1. Pt(111) surface carrying 5.0 adsorbed hydrogen atoms per nm², with no termination before adsorption, A = 0.80 nm² per surface cell: r2SCAN+rVV10 (remark: from a provisional projection; r2SCAN+rVV10's magnetism here may be an artefact) average H-Pt ICOHP for added H at an fcc hollow site bonded to 3 Pt -1.69 eV, mean ICOBI bond order of the H–Pt bonds of an fcc-site H adatom bonded to 3 Pt 0.23